{"compound": "aqueous cleavage of the Si-O bond of Si(OH)-O at a bridgehead of the cage Si(OSiH2O)3SiH (a cluster model of SiO2) by HF2⁻", "system": "3 additional explicit water molecules, 1 M etchant, associative mechanism", "method": "PBE0-D3(BJ)/SMD//B3LYP-D4", "remark": "this method missed its lab check; the change with temperature is unreliable", "log10 of the per-bond transition state theory rate in s⁻¹ at 80 °C in 1 M etchant": 3.6}
{"compound": "H3PO4-aided aqueous reaction of water with the SiBN model cluster B(OH)2-NHSiH3 that breaks the B–N bond", "system": "3 additional explicit water molecules, 1 M etchant, associative mechanism", "method": "LC-ωPBE-D3(BJ)/SMD//B3LYP-D4", "remark": "this method missed its lab check; the change with temperature is unreliable", "log10 of the per-bond transition state theory rate in s⁻¹ at 80 °C in 1 M etchant": 2.2, "log10 of the per-bond transition state theory rate in s⁻¹ at 160 °C in 1 M etchant": 2.4}